Simulation summary

[r2SCAN] Ba6W2ON6 [#148]: r2SCAN gap without the coupling = 1.06 eV
[r2SCAN+U] AgCrF4 [#65]: hole mass (along a) = 1.3 m_e, hole mass (along c) = 4.2 m_e
[r2SCAN+rVV10] TaTe2 [#42]: nearest neighbours (Ta–Te) = 2.79 Å
[r2SCAN] CoRuSi [Pnma]: mean Bader charge (Co) = 0.02 e, mean Bader charge (Ru) = -0.74 e, mean Bader charge (Si) = 0.72 e